zinc-blende CdTe (#216), Hᵢ–Ag(Cd) center, charge 0, atom: Ag with 1 H at 2.06 Å and 3 Te at 2.72 Å, part of the defect by r²SCAN ΔSCF (remark: such values missed their lab check, which had only other elements) -> Ag 3d core-level shift with respect to Ag_Cd in the -1 charge state 0.79 eV, initial-state Ag 3d binding-energy shift with respect to the Ag_Cd defect with charge -1 0.84 eV, Ag 3d XPS shift due to final-state effects (referenced to silver substituting for cadmium in the -1 charge state) -0.05 eV